First-principles data

Na6CuPd2O6 (space group Immm) by r2SCAN meta-GGA -> volumetric mass density 4.25 g cm⁻³, E_compound − E_competing phases 9 meV atom⁻¹, cohesive energy (E_coh) 3.60 eV atom⁻¹
sulvanite Cu3NbTe4 (space group P-43m) by r²SCAN+D4 -> volumetric mass density 6.35 g cm⁻³, E_compound − E_competing phases -84 meV atom⁻¹
Cm2Mo3Si4 (space group P21/c) by DFT (PBE) -> volumetric mass density 9.64 g cm⁻³, cohesive energy (E_coh) 5.40 eV atom⁻¹, DOS(E_F) 0.55 per eV per atom
LiMnF3 (space group R3c) by r²SCAN+U -> volumetric mass density 3.60 g cm⁻³
iron oxyfluoride (FeOF) (space group P213) by r²SCAN+U -> volumetric mass density 4.95 g cm⁻³; vs measured: FeOF (rutile, P42/mnm): density 4.56 g/cm³ (X-ray density, X-ray cell)
Pb3Te2Se (space group Imm2) by r²SCAN+rVV10 -> volumetric mass density 8.13 g cm⁻³, E_compound − E_competing phases 14 meV atom⁻¹, cohesive energy (E_coh) 3.37 eV atom⁻¹
Ni3Te2 (space group P21/m) by DFT (PBE) -> volumetric mass density 8.08 g cm⁻³, E_compound − E_competing phases -14 meV atom⁻¹, cohesive energy (E_coh) 3.98 eV atom⁻¹, DOS(E_F) 0.86 per eV per atom
K2CdO2 (space group Pbcn) by r2SCAN meta-GGA -> volumetric mass density 3.88 g cm⁻³, E_compound − E_competing phases -22 meV atom⁻¹, cohesive energy (E_coh) 2.99 eV atom⁻¹
Li5PCl2 (space group R-3m) by r2SCAN meta-GGA -> volumetric mass density 1.57 g cm⁻³, E_compound − E_competing phases 116 meV atom⁻¹, cohesive energy (E_coh) 3.05 eV atom⁻¹
EuGdAs (space group I4/mmm) by r2SCAN meta-GGA -> volumetric mass density 7.68 g cm⁻³, cohesive energy (E_coh) 4.15 eV atom⁻¹, DOS(E_F) 0.881 per eV per atom
AgNiCl3 (space group R-3c) by r²SCAN+rVV10 -> volumetric mass density 4.69 g cm⁻³, E_compound − E_competing phases 56 meV atom⁻¹, cohesive energy (E_coh) 3.29 eV atom⁻¹
LaAgSn (space group P63mc) by r2SCAN meta-GGA -> volumetric mass density 7.55 g cm⁻³, E_compound − E_competing phases -65 meV atom⁻¹, cohesive energy (E_coh) 4.08 eV atom⁻¹, DOS(E_F) 0.08 per eV per atom
Cs2CuSbSe4 (space group Fddd) by r²SCAN+rVV10 -> volumetric mass density 4.79 g cm⁻³, E_compound − E_competing phases 56 meV atom⁻¹, cohesive energy (E_coh) 3.17 eV atom⁻¹
LuUAs2 (space group R-3m) by r2SCAN meta-GGA -> volumetric mass density 9.69 g cm⁻³, E_compound − E_competing phases -5 meV atom⁻¹, cohesive energy (E_coh) 5.34 eV atom⁻¹, DOS(E_F) 0.26 per eV per atom
Cs2Bi2MnS5 (space group Pnma) by r²SCAN+rVV10 -> volumetric mass density 5.01 g cm⁻³, E_compound − E_competing phases 1 meV atom⁻¹, cohesive energy (E_coh) 3.54 eV atom⁻¹
HfIrBe (space group Pnma) by DFT (PBE) -> volumetric mass density 14.34 g cm⁻³, cohesive energy (E_coh) 6.59 eV atom⁻¹, DOS(E_F) 0.55 per eV per atom